Computed values

When a normal Si-Si bond with added oxygen near the Si(001)/SiO2 interface in model 3 (d_int = 1.6 Å (in Si, from interface #1)) is calculated with HSE06 (remark: one site in one model; not checked against measurements), the binding energy (positive if bound) relative to a free O atom (charge +1 before and after) is 6.72 eV, the binding energy (positive if bound) relative to a free O atom (charge 0 before and after) is 6.96 eV, the binding energy (positive if bound) relative to a free O atom (Fermi level at the VBM of Si) is 6.96 eV, the binding energy (positive if bound) relative to a free O atom (Fermi level at mid-gap of Si) is 6.96 eV and the binding energy (positive if bound) relative to a free O atom (Fermi level at the CBM of Si) is 6.96 eV.

We ran r²SCAN on a Ga dangling bond (backed by three N) with added O near the interface of SiO2 on the polar faces of GaN (0.6 Å from the SiO2/Ga-face GaN(0001) interface (interface 1), on the GaN side) (remark: one site in one model; the site was built around H, so may be tight; a lower structure may be missing; the passivant also bonds to other atoms; a nearby site is lower; a lower state of another sort isn't counted; not checked against measurements) and found that its binding energy (positive if bound) relative to a free O atom (charge +1 before and after) is 2.39 eV and its binding energy (positive if bound) relative to a free O atom (Fermi level at the VBM of GaN) is 2.39 eV.